Formula	Symmetry	Case	Method	Surface energy γ [J/m2]
RbGaCr2O8	C2/m	(11-2) surface, ending in O over O and 2 O	r2SCAN	0.3
Sn3LaS6(10-1) surface	#11	top layer 2 S, then Sn	r2SCAN+rVV10	0.3
delta′-NbN(0001) surface	-	top layer a half layer of Nb, then N	r2SCAN	3.2
IrLaGe2(110) surface	#63	top layer La, then Ge	r2SCAN	1.2
NiV2O6·4H2O(100) surface	#15	top layer O, then VH	r2SCAN+U	0.2
rock-salt AgF(311) surface	#225	top layer a half layer of F, then Ag	r2SCAN	0.4
tellurite (TeO2)	-	(021) face, top layer O, then Te	r2SCAN+rVV10	0.3
monoclinic CoGe	C2/m	(31-2) surface, ending in Ge over CoGe	r2SCAN	1.8
FeBa2O3F(001) surface	#129	top layer F, then Ba	r2SCAN+U	0.3
CoTa2O6	P42/mnm	(100) surface, ending in 3 O over CoTa2	r2SCAN+U	1.3
La3P2Te	P-3m1	(0001) surface, ending in half a plane of Te over La	r2SCAN+rVV10	1.2
PbTlI3(001) surface	#63	top layer a half layer of TlI, then I	r2SCAN+rVV10	0.2
Ni2Y3La2(20-1) surface	#12	top layer La, then Y	r2SCAN	0.8
Rh3Si4(100) surface	#62	top layer Rh, then Si	r2SCAN	1.8
ordered Mg0.5Zn0.5HfRh2(0001) surface	#166	top layer a half layer of Mg, then Rh	r2SCAN	2.3
Bi3Sr(111) surface	#221	top layer Bi3Sr, then Bi3Sr	r2SCAN+rVV10	0.6